First-principles data

Within DD-RSH-CAM, CsLi₂F₃ (space group I4/mmm) is found to have a theoretical minimum direct band gap of 13.02 eV. MgCd₃Te₄ (space group P3m1) (uniaxial [1-100] strain of +2%) was studied in TASK, where its theoretical minimum direct band gap equals 2.204 eV. Within HSE06, Rh₇Ga (space group Fm-3m) is found to have a DOS near EF (about ±0.2 eV) of 0.817 states/eV per atom. Within r²SCAN, AgPd (space group P4/mmm) (superlattice with 3/3 periodicity) is found to have a DOS near EF (about ±0.4 eV) of 0.859 states/eV per atom, a ħω_p (directional average) of 5.447 eV, a ħω_p,ab of 5.783 eV, a Drude ħω_p (c-axis component) of 4.705 eV, a direction-averaged resistivity scaling figure of merit (ρ0λ) of 9.554 10⁻¹⁶ Ω m² and a ρλ figure of merit for basal-plane transport of 8.102 10⁻¹⁶ Ω m². Zn₃Al₂S₅Se (space group R3) was studied in r²SCAN (remark: without LO-TO splitting), where its highest optical phonon frequency at Γ equals 438 cm⁻¹. Within r²SCAN, GaMg2Ge (space group R3m) is found to have a DOS near EF (about ±0.2 eV) of 0.360 states/eV per atom, a ⟨vF⟩ of 8.374 10⁵ m/s, a ħω_p (directional average) of 6.071 eV, a ħω_p,ab of 4.573 eV, a Drude ħω_p (c-axis component) of 8.291 eV and a direction-averaged resistivity scaling figure of merit (ρ0λ) of 12.97 10⁻¹⁶ Ω m². titanium nickel stannide (space group P6₃/mmc) was studied in PET-OMat-S (machine-learned potential), where its ΔEf equals -0.40 eV atom⁻¹. ScHfSb (space group P4/nmm) was studied in r²SCAN, where its ρab (phonon-limited, 300 K) equals 34.12 μΩ cm, its phonon-induced electrical resistivity in the c direction at 300 K equals 113.0 μΩ cm, its λ equals 0.416 and its electron MFP at 300 K equals 4.023 nm. Within SOGGA, NiCu₃Al₄ (space group P4/mmm) is found to have a lowest optical phonon frequency at Γ (imaginary shown as negative) of 106.8 cm⁻¹. Within HSE06, Pb₃Ge₅ (space group Amm2) ((010) in-plane biaxial strain of +1.5%) is found to have a DOS near EF (about ±0.2 eV) of 0.145 states/eV per atom, an E_strain of 3.033 meV per atom and an average in-plane stress (σxx + σyy)/2 (tensile > 0) of 1.177 GPa. SrGa₆ (space group P4/mmm) was studied in r²SCAN, where its ΔEf equals -0.30 eV atom⁻¹. Within BEEF-vdW, MgNi3Sc4 (space group Im-3m) is found to have a longitudinal sound speed in the polycrystalline material of 5.636 km s⁻¹, a polycrystalline transverse sound velocity of 3.147 km s⁻¹ and a θD from elastic constants of 402.9 K. TaRhPb (space group F-43m) (using the TaRhSn cell parameters) was studied in LDA, where its theoretical minimum direct band gap equals 1.540 eV. HfWSe₂Te₂ (space group P-6m2) (using the VWSe₂Te₂ cell parameters) was studied in r2SCAN+rVV10, where its lowest optical phonon frequency at Γ (imaginary shown as negative) equals 24.78 cm⁻¹. half-Heusler TiPtGe (space group F-43m) (-1.6% biaxial strain in the (001) plane) was studied in mBEEF, where its volume per atom equals 17.0 A^3/atom. Within GGA-PBEsol, WMoSi2 (space group P4mm) is found to have a direction-averaged resistivity scaling figure of merit (ρ0λ) of 22.67 10⁻¹⁶ Ω m², a ρλ figure of merit for basal-plane transport of 21.72 10⁻¹⁶ Ω m², a ρλ figure of merit for c-axis transport of 24.82 10⁻¹⁶ Ω m², a VRH Poisson's ratio of 0.228, a longitudinal sound speed in the polycrystalline material of 6.775 km s⁻¹ and a polycrystalline transverse sound velocity of 4.022 km s⁻¹. Zr8CN (space group Fm-3m) was studied in GGA-PBEsol, where its volume per atom equals 18.7 A^3/atom. Within SevenNet-0 (machine-learned potential), PtCu₂In (space group I-4m2) is found to have a bulk modulus B0 of 135 GPa. Within MACE-MPA-0+D3(BJ) (machine-learned potential), LiAl₂BiO₆ (space group R3) is found to have a polycrystalline shear modulus in the Voigt-Reuss-Hill approximation of 83.00 GPa, a Young's modulus (Voigt–Reuss–Hill average) of 211.7 GPa, a C11 of 296.9 GPa, a C12 of 123.8 GPa, a C13 of 86.29 GPa and a C33 of 242.3 GPa. Within PET-OMAD-S (machine-learned potential), BaRu₂BGe₂ (space group P4/mmm) is found to have a lowest optical phonon frequency at Γ (imaginary shown as negative) of 97.35 cm⁻¹. Within r2SCAN+D3(BJ), 1T-TaSe2 (space group P-3m1) (+2% uniaxial strain along [1-100]) is found to have a DOS near EF (about ±0.2 eV) of 0.541 states/eV per atom, a ⟨vF⟩ of 5.082 10⁵ m/s, an E_strain of 3.611 meV per atom and a uniaxial stress (tension positive) of 2.474 GPa. Sn₃C₅ (space group P-43m) was studied in r²SCAN, where its ΔEf equals 1.16 eV atom⁻¹. Within r²SCAN, PtNiCu₂ (space group I-4m2) is found to have a resistivity ρ at 300 K of 10.8 μΩ cm. Within optB88-vdW, Ca2Pt3Sn (space group R-3m) is found to have a DOS near EF (about ±0.2 eV) of 0.472 states/eV per atom. Ca₃SeC₃ (space group Cmmm) was studied in MS1, where its ΔEf equals -0.61 eV atom⁻¹. Within GGA-PBEsol, HfZrC₂ (space group P4/mmm) is found to have a bulk modulus B0 of 246 GPa. Within r²SCAN, LaPbSbO₆ (space group P312) (at 5 GPa) is found to have a theoretical electronic band gap of 2.88 eV. Within HSE06, TiNbVW (space group F-43m) (at 1.5 GPa) (remark: without LO-TO splitting) is found to have a highest optical phonon frequency at Γ of 231 cm⁻¹. MgHgSi₂As₄ (space group I-4) was studied in PET-OMat-S (machine-learned potential), where its ΔEf equals -0.14 eV atom⁻¹. Within GW (G0W0 from r2SCAN), CsYIn₂I₄Br₂ (space group P1) (uniaxial [001] strain of -1%) is found to have a theoretical electronic band gap of 3.92 eV. Cd₃HgTe₄ (space group R3m) (at 2 GPa) was studied in HSE06, where its theoretical electronic band gap equals 1.05 eV. When Cd0.75Hg0.25Te (alloy, F-43m) is measured, the optical gap is 1.15 eV (film, electrodeposited as x = 0.72, annealed at 300 C with Hg loss, optical absorption). Within SevenNet-l3i5 (machine-learned potential), K3NaAg2Te3 (space group Amm2) is found to have an ω_max(Γ) of the simulation cell of 134.6 cm⁻¹.